Computed values

formula; space group; functional; mean hole mass [mₑ]
RbTlBi2S4; P2/m; r2SCAN, averaged at 300 K; 0.37